Computed values

With PET-OMAD-S (machine-learned potential), we obtain for a neutral H interstitial in GeSi7 [Amm2] (in the silicon-rich limit, using a cell of 32 atoms) a defect formation energy of 1.2 eV. Calculations on a neutral S vacancy in a sheet of WS2 (36-atom cell, S-rich) with DFT-PBE (remark: doubtful: it includes the strain energy of another functional's geometry) yield a defect formation energy of 2.7 eV. With PET-OMat-S (machine-learned potential), we obtain for a neutral vacant Al site (site 1 of 3) in Al2GaSb3 [Cm] (36-atom supercell, referenced to the pure elements) a defect formation energy of 2.2 eV. With PBEsol+D3(BJ), we obtain for a neutral vacant O site (next to 2 Mg and 2 Zn) in ZnMgO2 [C2] (36-atom supercell, referenced to the pure elements) (remark: doubtful: it includes the strain energy of another functional's geometry) a defect formation energy of 5.2 eV. With DFT-PBE, we obtain for a neutral vacant S site in Hf3SSe5 [P3m1] (63-atom supercell, referenced to the pure elements) (remark: doubtful: it includes the strain energy of another functional's geometry) a defect formation energy of 3.8 eV. Calculations on a neutral vacant Pb site (next to 4 S and 2 Te) in Pb5S4Te [I4/m] (30-atom supercell, referenced to the pure elements) with PET-OMat-S (machine-learned potential) yield a defect formation energy of 1.5 eV. Calculations on a neutral N interstitial in Ti5Te4 [I4/m] (in the tellurium-rich limit, using a cell of 27 atoms) with PET-OMAD-S (machine-learned potential) yield a defect formation energy of -3.6 eV. Calculations on a neutral vacant Ga site (next to 2 As and 2 P) in Ga3In2P2As3 [Cm] (30-atom supercell, referenced to the pure elements) with PBE+D3 (remark: doubtful: it includes the strain energy of another functional's geometry) yield a defect formation energy of 3.3 eV. With DFT (r2SCAN), we obtain for a neutral C vacancy (next to 6 Ta) in ZrTa2C3 [P-3m1] (24-atom cell, from the pure elements) (remark: doubtful: it includes the strain energy of another functional's geometry) a defect formation energy of 0.9 eV. With PET-OMat-S (machine-learned potential), we obtain for a neutral vacant Te site (next to 3 Bi) in a sheet of GeBiSbTe4 (28-atom supercell, referenced to the pure elements) a defect formation energy of 1.3 eV. Calculations on a neutral vacant Si site (site 4 of 4) in SiGe [P1] (in the germanium-rich limit, using a cell of 32 atoms) with DFT-PBE yield a defect formation energy of 2.8 eV. With LAK, we obtain for a neutral vacant As site in AgBaAs [P63/mmc] (24-atom supercell, referenced to the pure elements) (remark: doubtful: it includes the strain energy of another functional's geometry) a defect formation energy of 3.1 eV.